Calculated properties

Calculations on a neutral Pd-on-In antisite (Pd$_{In}$) (4-fold site) in Ba$_{2}$Pd$_{4}$ZnIn$_{3}$ [C222] (supercell size: 30 atoms) with BEEF-vdW yield a density of states within about 0.4 eV of the Fermi energy of 0.477 states/eV per atom.
Calculations on a (11$\bar{2}$0)-oriented ordered Cd$_{0.75}$Zn$_{0.25}$S$_{0.75}$Te$_{0.25}$ surface [P3m1] (10.3 Å slab) with OFR2 (remark: doubtful: it includes the strain energy of another functional's geometry) yield a surface energy σ of 0.23 J/m2.
With HSE06, we obtain for ScTi$_{2}$Ir$_{9}$ [P4/mmm] a second-order elastic constant C$_{33}$ of 481.1 GPa, a second-order elastic constant C$_{44}$ of 236.0 GPa and a Poisson's ratio (Voigt–Reuss–Hill average) of 0.251.
With PBEsol+D4, we obtain for a neutral Si monovacancy (V$_{Si}$) in USiS [P4/nmm] (supercell size: 24 atoms, reference: pure elements) (remark: doubtful: it includes the strain energy of another functional's geometry) an E$_{form}$ of 2.53 eV.
With r²SCAN, we obtain for ordered Mn$_{2}$FeGe$_{0.5}$Si$_{0.5}$ [P$\bar{4}$m2] a density of states within about 0.4 eV of the Fermi energy of 0.915 states/eV per atom, a spin polarization near E$_{F}$ of -9.99 % and a highest spin magnetic moment among all atomic sites of 2.751 μB.
With HSE06, we obtain for ordered Ga$_{0.4}$Al$_{0.6}$As$_{0.8}$Sb$_{0.2}$ [Imm2] an average volume per atom of 24.1 Å^3/atom.
Calculations on a (110)-oriented PdNi$_{2}$Al$_{3}$ surface [P4/mmm] (8.2 Å slab) with LDA (remark: doubtful) yield a density of states within about 0.2 eV of the Fermi energy of 0.445 states/eV per atom.
With MS-PBEl, we obtain for a neutral native Co interstitial (Co$_{i}$) in K$_{2}$AgCoH$_{6}$ [P$\bar{3}$m1] (supercell size: 30 atoms) a calculated largest E$_{g}$ near the Fermi energy of 0.811 eV and a calculated E$_{LUMO}$ − E$_{HOMO}$ of 0.000 eV.